We ran r²SCAN on BaAgAl₂ in R3̄m and found that its E_form is -0.2 eV atom⁻¹.
We ran r2SCAN+rVV10 on CsGe2Cl5 in I4/mcm and found that its E_form is -1.3 eV atom⁻¹.
We ran r²SCAN on Ni3Pt5 in Cmmm and found that its E_form is -0.1 eV atom⁻¹.
When Zr₄NiGe in P4/mcc is calculated with r²SCAN, the E_form is -0.5 eV atom⁻¹.
When Li₂IrPdN in P4/mmm is calculated with r²SCAN, the E_form is -0.4 eV atom⁻¹.
When TbNi₄Si in Cmmm is calculated with r²SCAN, the E_form is -0.6 eV atom⁻¹.
We ran r²SCAN on SnF₃ in C2/c and found that its E_form is -2.6 eV atom⁻¹.
We ran r2SCAN+rVV10 on Ba₆AuAs₂P in P2₁/c and found that its E_form is -1.1 eV atom⁻¹.